Crystal; Space group; System; Method; Remark; Result
5-atom Nb cluster on bare distorted cubic TaN(100); -; putative global minimum, unreacted with the surface; DFT-PBEsol; "the same calculation in r2SCAN+rVV10 missed its lab check; rests on an intact structure that is metastable against reacting with the surface; the program warned about an electronic state; a soft, vacancy-free slab, unlike the real crystal"; binding energy per atom against free atoms (positive if bound) 6.56 eV
near-interface V_O for SiO₂ on polar 4H-SiC faces, model 3; -; 0.6 Å into the amorphous SiO2 from interface 2, the C face, (000-1), of 4H-SiC against SiO2, total charge +1, reaction: among the atoms of Si-H-C, a step that breaks C-H and Si-H and forms C-Si and O-H; DFT-HSE06; "one path at one site in one model; a more direct path may be much lower; the reactants have a lower arrangement; not checked against measurements"; forward barrier 0.65 eV
reactant complex for gas-phase abstraction from RhH(CO)₄ by atomic chlorine to give Rh(CO)₄ and HCl; -; S = 1/2; PBE0-D3(BJ)//ωB97X-D3(BJ); not checked against measurements; enthalpy at 298 K relative to the separated reactants -100.0 kJ/mol
monoclinic ZrO2; P21/c; F on O's site next to interstitial F, charge -1, spin 1/2, on the O site with 3 Zr at a mean 2.09 Å, about C1 symmetry, nucleus: F with 3 Zr at 2.24 to 2.52 Å, 1 F at 2.27 Å and 4 O at 2.36 to 2.54 Å, part of the defect, 2.52 Å from the atom with the most spin; DFT-HSE06; in a test radical the isotropic part was over 25% off the all-electron value; "principal ¹⁹F hyperfine value (smallest in size) 41.3 MHz; principal ¹⁹F hyperfine value (middle in size) 42.4 MHz; principal ¹⁹F hyperfine value (largest in size) 65.0 MHz; core-polarization part of the isotropic ¹⁹F hyperfine coupling -2.11 MHz"
Br adsorbed on clean Ag(111), coverage 10.4 nm⁻²; -; A = 0.86 nm² per surface cell; r2SCAN+rVV10; a rebuilt layer, which a real surface needn't reach; "mean Bader charge before the modification (surface Ag bonded to 2 Br of the added atoms) -0.02 e; mean Bader charge after the modification (surface Ag bonded to 2 Br of the added atoms) 0.24 e; mean length of the intact back bonds to Ag before the modification (surface Ag bonded to 2 Br of the added atoms) 2.881 Å; mean length of the intact back bonds to Ag after the modification (surface Ag bonded to 2 Br of the added atoms) 2.908 Å"
NH₂/H-terminated Si(100)-(2×1) (one of each per dimer, all NH₂ on the same side of the dimer row); -; "surface N atom (bonded to 2 H and Si, and to Si of the adsorbate; level with the adsorbate-free surface's top heavy atom) beside intact adsorbed SiCl4, adsorption density 0.85 nm⁻²"; PBEsol ΔSCF on r2SCAN+rVV10 geometries; its lab check passed, but had no case like this; core-level N 1s binding energy (from the vacuum level of the adsorbate-free surface, calibrated to one measured line) 403.74 eV
hydroxylated monoclinic HfO2(001), with 7.6 bridging OH per nm²; -; "F atom (in ClF2; bonded to Cl, and to Hf of the surface) of reacted ClF3 (split into ClF2 (on Hf and O) and F (on Hf)), coverage 0.95 per nm²"; r2SCAN ΔSCF on r2SCAN+rVV10 geometries; "its lab check passed, but had no case like this; other products may be lower"; core-level F 1s binding energy (from the vacuum level of the adsorbate-free surface, calibrated to one measured line) 690.16 eV
α-quartz germanium dioxide; -; interstitial Ru (Ruᵢ); DFT-HSE06; "a lower state may be missing; less sure for a partly filled d or f shell; a charge may not be stable; the carriers may be the host's own; the host's gap may be too narrow; this method missed its lab check"; transition level above valence band (+4/+3) 0.15 eV
rutile SnO2; P42/mnm; N on O's site next to Zn on Sn's site, in its lowest form at each charge; DD-r2SCAN; not checked against measurements; "relaxation volume (charge +2, Fermi level at the valence band top) 5.5 Å³; relaxation volume (charge +2, Fermi level at the conduction band bottom) 22.7 Å³"
α-cristobalite SiO2(101) with 4.9 single silanols per nm²; -; "reaction In-O-H* + TiCl4 → In-O-TiCl3* + HCl (next cycle's ligand exchange; following O-H* + InMe3 → O-InMe2* + CH4 and then O-InMe2* + H2O → O-InMe(OH)* + CH4 and then O-InMe(OH)* + H2O → O-In(OH)2* + CH4; the grafted In is bonded to one O and one OH of the surface), 1.63 nm² cell"; rev-vdW-DF2//r2SCAN+rVV10; "not checked against measurements; the starting surface has a lower form"; "adsorption energy before reaction (negative if bound) -1.32 eV; reaction energy (from the separated reactants to the separated products, at the best site found) -0.43 eV"
atomic Cl adsorbed on Al/Ni-terminated NiAl(110) precovered with 12.8 H per nm²; -; 0.94 nm² cell; RPBE//rev-vdW-DF2; the same calculation in rev-vdW-DF2 missed its lab check on clean surfaces; "adsorption energy (negative if bound) -2.89 eV; change in adsorption energy from the clean surface (positive if weaker) -0.11 eV"
AlN (aluminum nitride); -; Au substitutional on Al (AuAl), spin magnetic moments of 2 and 3 μB in charge states +2 and +1, respectively; DD-r2SCAN; such values missed their lab check; "relaxation energy (charge +2, from the geometry of charge +1) 0.58 eV; Huang Rhys factor (charge +2, from the geometry of charge +1) 24; effective phonon energy (charge +2, along the +2/+1 configuration coordinate) 17 meV; relaxation energy (charge +1, from the geometry of charge +2) 0.86 eV; Huang Rhys factor (charge +1, from the geometry of charge +2) 31; effective phonon energy (charge +1, along the +2/+1 configuration coordinate) 23 meV"
amorphous In-Zn oxide (In:Zn = 1:3); -; "O atom (bonded to 1 In and 3 Zn; 3.86 Å from the defect) at an O vacancy holding one H (charge -1; as H on metal; the missing O was bonded to 1 In and 3 Zn; nearest metals Zn at 1.3 Å, In at 2.0 Å, Zn at 2.1 Å, Zn at 2.3 Å and Zn at 3.1 Å)"; LAK on r2SCAN geometries; "such values missed their lab check; a learned potential made the glass; it may ionize in a larger cell; metals trap two of the electrons, and in HSE06 such forms are almost never as stable as charge +1"; quadrupole coupling C_Q of ¹⁷O 2.80 MHz
O vacancy with 2 N in place of 2 O beside it near the interface of monoclinic HfO2(001) on amorphous SiO2; -; interface 1, 0.2 Å deep in the monoclinic HfO₂; DFT-HSE06; "one site in one model; the defect moves or rebonds away from this site"; "net spin moment (charge state +1) 1 μB; largest Hirshfeld spin of one atom, on N (charge state +1) 0.72 μB"
amorphous In-Zn oxide (In:Zn = 1:2); -; "Zn atom (bonded to 5 O; 3.14 Å from the defect) at an O vacancy (charge 0; the missing O was bonded to 2 In and 2 Zn; nearest metals Zn at 1.5 Å, Zn at 1.6 Å, In at 2.3 Å, In at 2.6 Å and Zn at 2.9 Å)"; DFT-r2SCAN; "such values missed their lab check; a learned potential made the glass"; "quadrupole coupling C_Q of ⁶⁷Zn 13.9 MHz; field-gradient asymmetry η 0.26"
Gd/F co-substituted polar orthorhombic HfO₂, Gd at 12.5% of the cation sublattice and F at 6.25% of the anion sublattice; -; stress-free, single Hf₂₈Gd₄O₆₀F₄ special quasirandom structure, lowest-barrier path found without constraints for polarization reversal in 32 formula units; HSE06 on r2SCAN+rVV10 geometries; 4f levels left out; calculated band gap (at the transition state) 6.0 eV